First-principles data

Q: What does r²SCAN give for a P substitutional on O in IGZO (P2/m) (with its cations ordered, on the O site with 2 Ga + 2 Zn neighbours at a mean 2.03 Å, net spin 1 μB at charge 0 and 0 μB at charge -1, in a metastable form at charge -1) (remark: one charge is never the lowest (negative U); this method missed its lab check)?
A: The (0/−1) CTL above the VBM is 1.67 eV and the (0/−1) CTL below the CBM is 0.12 eV.

Task: estimate the rev-vdW-DF2 result for an ordered monolayer of the carboxylic acid C19H38O2 (R-COOH → RCOO* + H*, R = octadecyl, H* on a surface anion) on bare α-Al2O3(0001) slab (5.11 molecules per nm², 1 per cell) (remark: this kind of calculation missed its lab check; such changes were mostly too negative).
Answer: coating-induced vacuum level shift without band bending -0.46 eV

Task: estimate the r²SCAN+rVV10 result for the reaction Ru(tmm)(CO)3 → Ru(tmm)(CO)2* + CO* (Ru(tmm)(CO)3 = tricarbonyl(trimethylenemethane)ruthenium) at a full inhibitor layer of ethanethiol (bound by EtSH → C2H5S* + ½ H2; 6.3 per nm²), less one molecule per cell, on bare Ru(0001) surface (1.57 nm² cell) (remark: the inhibitors move aside, over an unknown barrier).
Answer: shorter reacting Ru-C distance at the transition state 1.87 angstrom, transition-state Ru-C distance of the reacting pairs, longer of the two 2.56 angstrom and d(Ru–Ru) of the reacting atoms at the TS 2.90 angstrom

Q: What does ωB97M-V//r²SCAN+rVV10 with a CCSD(T) cluster correction give for the reaction OH* + MeSO3H → O3SMe* + H2O (MeSO3H = methanesulfonic acid) on a-SiO2 with an OH site density of 4.1 sites/nm² (1.45 nm² cell) (remark: not checked against measurements; one patch of a glass that a learned potential made; the slab has a lower form)?
A: The ΔE_rxn (separated reactants → adsorbed products) is -0.86 eV, the energy of the separated products relative to the separated reactants is -0.44 eV and the E_des of the gaseous product is 0.42 eV.

Task: estimate the r²SCAN-D4//ωB97X-D3(BJ) result for the gas-phase dissociation GaH2(NEtMe) → GaH(NEtMe) + H (remark: not checked against measurements).
Answer: BDE(0 K) 3.35 eV

Q: What does transition-state theory on r²SCAN+rVV10 give for the reaction B-O + HF → B-F + H-O of one molecule with one B-O bond in borophosphosilicate glass with three B and two P to 14 Si (modelled as Si28B6P4O75) (at one 1.36 Å bond picked for a low transition state, with the attacked B bonded to 3 O, and the leaving O to 1 B and 1 Si at an angle of 139° to the bond) (remark: not checked against measurements; the glass is a bond-switching model; may be several orders of magnitude too high; the attacked bond doesn't fully break; no tunnelling or back reaction)?
A: The log10 of the first-order rate constant in s⁻¹ at 25 °C for a molecule adjacent to the bond is -3.2 and the lg r at 25 °C (reaction frequency r per bond in s⁻¹, gas uptake equilibrated at 1 bar) is -3.3.

Task: estimate the transition-state theory on r²SCAN+rVV10 result for the reaction Ru(EtCp)2 → C14H17Ru* + H* (by C-H scission, on the surface's metal atoms; Ru(EtCp)2 = bis(ethylcyclopentadienyl)ruthenium) at a full inhibitor layer of trimethoxy(phenyl)silane (bound by SiPh(OMe)3 → SiC8H11O2* + CH3O*; 1.1 per nm²), less one molecule per cell, on clean TiN(100) surface (1.78 nm² cell, gas at 10 Pa) (remark: not checked against measurements; assumes that the H is carried off; from a constrained structure, not a true saddle; other bonds change too; with estimated vibrations).
Answer: log10 of the net rate per site in s⁻¹ at 150 °C, ignoring competing reactions 2.1, log10 of the net rate per site in s⁻¹ at 250 °C, ignoring competing reactions 1.7 and log10 of the net rate per site in s⁻¹ at 350 °C, ignoring competing reactions 1.3

Task: estimate the PBE0-D3(BJ)/SMD//B3LYP-D4 result for the aqueous oxidation of the Ge-Si bond of GeH2-Si on an edge of a ten-atom cage cut from silicon and capped with H, as on a (100) face, with Si elsewhere (a cluster model of SiGe) by HO2⁻ (3 further explicit waters, etchant at 1 mol/L, multistep oxidation) (remark: this method missed its lab check; ωB97M-V's barriers for Ge and SiGe are far above those from measured etch rates).
Answer: Δ‡G at 25 °C (greatest increase from the reactants or any preceding local minimum) 51.9 kJ mol⁻¹ and log10 of the Eyring rate constant per bond (s⁻¹) at 25 °C and 1 M etchant 3.7

Q: What does HSE06 on r²SCAN+rVV10 geometries give for a free-standing (100) film of 2 cation layers cut from rutile (P42/mnm) SnO2 (bare) (remark: not checked against measurements; the k-mesh can miss a band edge)?
A: The VBM depth below the mean vacuum level of the two faces is 9.16 eV, the mean electron affinity of the two faces is 5.80 eV and the calculated electronic band gap (counting any surface states) is 3.35 eV.

Q: What does DD-PBE0 give for a-InGaZnO (In:Ga:Zn = 2:3:1) with one O atom replaced by F (at an O site originally bonded to In at 2.05 Å, In at 2.08 Å, In at 2.11 Å) (remark: a learned potential made the glass; not checked against measurements; one site in one model; the ion has left its site, so it's more like an interstitial near a neutral vacancy)?
A: The (+1/−1) CTL below the CBM is -0.48 eV.

Task: estimate the DD-PBE0 on r²SCAN geometries result for an extra La atom in organosilicate glass (SiCOH) with two methyl groups to three Si (charge +1, Fermi level at mid-gap, mean over cells' lowest sites) (remark: not checked against measurements; the glass is a bond-switching model).
Answer: formation energy with μ_La set to the energy of an isolated La atom -5.01 eV

Task: estimate the harmonic transition-state theory on optB88-vdW//rev-vdW-DF2 result for the reaction TiHBr3* → TiBr3* + H* on Al-terminated Al3Ti(110) (remark: the same calculation in rev-vdW-DF2 missed its lab check on barriers; the program warned about an electronic state).
Answer: base-10 logarithm of the per-site reverse rate constant in s⁻¹ at 300 °C and unit coverages 10.2

Task: estimate the LDA result for baddeleyite-type (P21/c) Hf0.5Zr0.5O2 with 1.56% of O sites left empty and no charge compensation of the vacancies (clamped to the polar phase's (111) plane at -2% biaxial strain, in its own lowest orientation, one quasi-random Hf16Zr16O63 cell) (remark: not checked against measurements; the monoclinic phase is strongly distorted).
Answer: mean static k value at fixed strain 21.2, clamped out-of-plane static permittivity, long axis ≈55° and twofold axis ≈55° from the film normal, normal within its acute angle 20.3, mean high-frequency relative permittivity 5.34, smallest principal component of the clamped static dielectric tensor 16.3, second-largest principal static permittivity at constant strain 20.4 and largest principal static relative permittivity ε^S 26.8

Q: What does r²SCAN-D4//PBE0-D3(BJ) give for the gas-phase reaction MoOF3 + H2 → Mo(O)HF2 + HF (remark: not checked against measurements)?
A: The one-step enthalpic barrier at 298 K, measured from the isolated reactants is 84.2 kJ mol⁻¹.

Task: estimate the DD-r²SCAN result for an Au substitutional on Ga in wurtzite gallium(III) nitride (in its lowest form at each charge) (remark: not checked against measurements).
Answer: (+1/0) CTL above the VBM 1.12 eV, pressure coefficient of ε(+1/0) − EV -1 meV/GPa and pressure dependence of the (+1/0) level depth below EC, d(EC − ET)/dP 39 meV/GPa

Q: What does r²SCAN ΔSCF on r²SCAN+rVV10 geometries give for an F atom (bonded to Si of the surface; F-surface Si 1.60 Å) of reacted F2 (split into 2 × F (on Si)) on Si(100)-(2×1) with the dangling bond of every dimer atom saturated by one Cl (coverage 0.85 per nm²) (remark: other products may be lower)?
A: The F 1s BE (vs. E_vac of the adsorbate-free surface, one-point calibration to experiment) is 691.08 eV.